Calculated properties

With r2SCAN+SOC, we obtain for a neutral Ti-site vacancy (VTi) in PtTiTe₄ (space group P3̄m1) (24 atoms per supercell) a near-Fermi-level density of states (DOS, window half-width ≈ 0.4 eV) of 0.387 states/eV per atom.
With DFT-LDA, we obtain for P substituting for Ge (site 5 of 5) in Ge5Si3C6 (space group Cm) (1 in 20) a near-Fermi-level density of states (DOS, window half-width ≈ 0.4 eV) of 0.145 states/eV per atom.
With r2SCAN+rVV10, we obtain for a neutral Te-site vacancy (VTe) in MoTaSe₃Te (space group Pmm2) (24 atoms per supercell) (remark: doubtful: the cells may differ in a second way, such as a distortion that only some of them made, so their differences needn't come from the stated change) a near-Fermi-level density of states (DOS, window half-width ≈ 0.4 eV) of 0.459 states/eV per atom.
With r2SCAN+D3(BJ), we obtain for Lu substituting for Ru (LuRu) in modified-fluorite RuO₂ (1 out of 8) a near-Fermi-level density of states (DOS, window half-width ≈ 0.4 eV) of 0.559 states/eV per atom.
Calculations on a neutral C interstitial in Ti2AlSn (space group P4/mmm) (32-atom cell) with r2SCAN+rVV10 yield a near-Fermi-level density of states (DOS, window half-width ≈ 0.4 eV) of 0.655 states/eV per atom.
Calculations on a neutral W-site vacancy (VW) in MoWSiGe₃ (space group Cm) (36 atoms per supercell) with r2SCAN+SOC yield a near-Fermi-level density of states (DOS, window half-width ≈ 0.4 eV) of 0.171 states/eV per atom.
Calculations on a neutral Cu-on-Tl antisite defect (CuTl) in PbTl₂CuN₆O₁₂ (space group Fmmm) (44 atoms per supercell) with r²SCAN (remark: doubtful: the average over energy may be far from the value at the Fermi level itself, and can even change the other way) yield a near-Fermi-level density of states (DOS, window half-width ≈ 0.4 eV) of 0.091 states/eV per atom and a spin polarization around the Fermi energy of -56.56 %.
Calculations on Sc₄SiTe₃ (space group P2/c) with GGA-PBEsol yield a near-Fermi-level density of states (DOS, window half-width ≈ 0.4 eV) of 0.440 states/eV per atom.